| Crystal | Case | Theory | Remark | Formation energy per atom relative to the bulk metal [eV] | Cluster binding energy per atom with respect to atoms in vacuum (> 0 if bound) [eV] |
|---|---|---|---|---|---|
| Cu_2 cluster on NH2/H-terminated Si(100)-(2×1) (one NH2 and one H per dimer, all NH2 on the same side of the dimer row) | lowest-energy geometry found, no chemical reaction with the support | PBEsol | the same calculation in r2SCAN+rVV10 missed its lab check; may include a change of the surface itself; an atom lies within the surface; a much lower form may have been missed; rests on an intact structure that is metastable against reacting with the surface | 1.24 | 2.84 |